| compound | system | method | result |
|---|---|---|---|
| Ga in place of one Mo atom in the top plane of the stepped Mo(321) surface | - | rev-vdW-DF2 | vertical offset of Ga above the highest atoms of the clean substrate 0.15 Å; off-center displacement of Ga 0.15 Å; shortest Ga–Mo distance 2.72 Å; Bader net atomic charge Q(Ga) -0.24 e; largest shift in a host atom's position 0.07 Å |
| Ga replacing one Si atom at a depth of 3.5 Å in Ni-terminated δ-Ni2Si(100) | unit cell with b < a < c | rev-vdW-DF2 | vertical offset of Ga above the highest atoms of the clean substrate -3.56 Å; off-center displacement of Ga 0.05 Å; shortest Ga–Ni distance 2.35 Å; Bader net atomic charge Q(Ga) 0.37 e; largest shift in a host atom's position 0.08 Å |
| Ga_Mo defect at a depth of 0.1 Å in Mo/Si-terminated tetragonal MoSi2(110) | - | rev-vdW-DF2 | vertical offset of Ga above the highest atoms of the clean substrate 0.07 Å; off-center displacement of Ga 0.17 Å; shortest Ga–Si distance 2.70 Å; shortest Ga–Mo distance 3.25 Å; Bader net atomic charge Q(Ga) 0.13 e; largest shift in a host atom's position 0.11 Å |
| Ga_Si in RhSi(011) (MnP type, Si termination, depth 1.4 Å) | unit cell with b < a < c | rev-vdW-DF2 | vertical offset of Ga above the highest atoms of the clean substrate -1.40 Å; off-center displacement of Ga 0.05 Å; shortest Ga–Rh distance 2.45 Å; shortest Ga–Si distance 2.56 Å; Bader net atomic charge Q(Ga) 0.47 e; largest shift in a host atom's position 0.12 Å |
| Ga substituting for one Ni atom at a depth of 0.7 Å in Si-terminated NiSi2(111) | Ga shifts off the site during geometry optimization | rev-vdW-DF2 | vertical offset of Ga above the highest atoms of the clean substrate 0.94 Å; off-center displacement of Ga 1.66 Å; shortest Ga–Si distance 2.48 Å; Bader net atomic charge Q(Ga) 0.24 e; largest shift in a host atom's position 0.16 Å |